First-principles data

Crystal, Theory, Remark, Energy change on dissociation at 0 K [eV]
rearranged MoS₃⁺ → MoS₂⁺ + S (gas phase), ωB97M-V//ωB97X-D3(BJ), "not checked against measurements; the double hybrid and the other functionals disagree; unsure, as CCSD(T) disagrees; spin-contaminated", 3.80